First-principles data

gas-phase ligand exchange via proton transfer AlH(CH$_{3}$)$_{2}$ + (CH$_{3}$)$_{3}$CNH$_{2}$ → Al((CH$_{3}$)$_{3}$CNH)(CH$_{3}$)$_{2}$ + H$_{2}$ by ωB97X-D3(BJ) → activation entropy at 298 K and 1 bar (from separated reactants, singlet path) -180.3 J/(mol K), zero-point contribution to the activation enthalpy (from separated reactants, singlet path) -3.6 kJ/mol
the gas-phase abstraction Cu(iPr-amd) + Cl → Cu(CH3CH(CH3)NC(CH2)NCH(CH3)CH3) + HCl, iPr-amd: N,N'-diisopropylacetamidinate by ωB97X-D3(BJ) → activation entropy at 298 K and 1 bar (from separated reactants, doublet path) -107.6 J/(mol K), zero-point contribution to the activation enthalpy (from separated reactants, doublet path) -19.6 kJ/mol
gas-phase silylation Co(acac)2 + Si2H6 → Co(SiH3)(acac) + SiH3OC(CH3)(CHC(CH3)(O)), acac: acetylacetonate by ωB97X-D3(BJ) → activation entropy at 298 K and 1 bar (from separated reactants, quartet path) -172.8 J/(mol K), zero-point contribution to the activation enthalpy (from separated reactants, quartet path) 6.5 kJ/mol
the gas-phase abstraction Rh(C2H4)2(acac) + O → Rh(CH3C(O)CHC(CH2)O)(C2H4)2 + OH, acac: acetylacetonate by ωB97X-D3(BJ) → activation entropy at 298 K and 1 bar (from separated reactants, triplet path) -111.3 J/(mol K), zero-point contribution to the activation enthalpy (from separated reactants, triplet path) -15.8 kJ/mol
gas-phase protolysis Ti(N(CH3)2)2Cl2 + HI → Ti(N(CH3)2)2ClI + HCl by ωB97X-D3(BJ) → activation entropy at 298 K and 1 bar (from separated reactants, singlet path) -158.2 J/(mol K), zero-point contribution to the activation enthalpy (from separated reactants, singlet path) -2.1 kJ/mol
gas-phase protolysis NbH3Cp2 + HCl → NbH2Cp2Cl + H2 by ωB97X-D3(BJ) → activation entropy at 298 K and 1 bar (from separated reactants, singlet path) -128.5 J/(mol K), zero-point contribution to the activation enthalpy (from separated reactants, singlet path) 3.4 kJ/mol
gas-phase proton-transfer reaction SiHCl(CH$_{3}$)$_{2}$ + H$_{2}$ → SiH$_{2}$ClCH$_{3}$ + CH$_{4}$ by ωB97X-D3(BJ) → activation entropy at 298 K and 1 bar (from separated reactants, singlet path) -118.1 J/(mol K), zero-point contribution to the activation enthalpy (from separated reactants, singlet path) 13.8 kJ/mol
abstraction reaction Ni(TMEDA)Cl$_{2}$ + NH$_{2}$ -> Ni(CH$_{3}$N(CH$_{2}$)CH$_{2}$CH$_{2}$N(CH$_{3}$)CH$_{3}$)Cl$_{2}$ + NH$_{3}$ (gas phase), tmeda: tetramethylethylenediamine by ωB97X-D3(BJ) (ωB97X-V for some structures) (remark: spin-contaminated) → activation entropy at 298 K and 1 bar (from separated reactants, doublet path) -171.7 J/(mol K), zero-point contribution to the activation enthalpy (from separated reactants, doublet path) 1.5 kJ/mol
gas-phase ligand-exchange reaction IrH$_{3}$F$_{3}$ + AlH$_{3}$ → IrH$_{4}$F$_{2}$ + AlH$_{2}$F by ωB97X-D3(BJ) (remark: a species has a lower, rearranged form; a species is a high-lying quartet, not what would really form) → activation entropy at 298 K and 1 bar (from separated reactants, quartet path) -144.1 J/(mol K), zero-point contribution to the activation enthalpy (from separated reactants, quartet path) 0.0 kJ/mol
gas-phase reaction MoOCl4 + SiH3OSiOSiH3 → MoO(SiCl(OSiH3)2)Cl3, second reactant: a molecular model of a twofold Si, which is a silylene; surface modeled: silica by ωB97X-D3(BJ) → activation entropy at 298 K and 1 bar (from separated reactants, singlet path) -167.8 J/(mol K), zero-point contribution to the activation enthalpy (from separated reactants, singlet path) 2.4 kJ/mol
oxidative addition step from Ru(dmbd)(CO)$_{2}$ and H$_{2}$S to RuH(dmbd)(SH)(CO)$_{2}$ (gas phase), dmbd: 2,3-dimethylbutadiene by ωB97X-D3(BJ) → activation entropy at 298 K and 1 bar (from separated reactants, singlet path) -165.8 J/(mol K), zero-point contribution to the activation enthalpy (from separated reactants, singlet path) 4.4 kJ/mol
gas-phase silylation reaction Mo(CH$_{2}$CHCH$_{2}$)$_{4}$ + SiH$_{4}$ → Mo(CH$_{2}$CHCH$_{2}$)$_{3}$(SiH$_{3}$) + CH$_{3}$CHCH$_{2}$ by ωB97X-D3(BJ) → activation entropy at 298 K and 1 bar (from separated reactants, singlet path) -127.2 J/(mol K), zero-point contribution to the activation enthalpy (from separated reactants, singlet path) 4.1 kJ/mol